Simulation summary

- hexagonal SrPd5(0001)/tetragonal Y2BiO2(001) stack: r2SCAN+rVV10 work of separation per unit area 3.34 J/m^2, minimum atom–atom distance between film and substrate 2.67 angstrom, ΔΦ (SrPd5 relative to Y2BiO2) 1.03 eV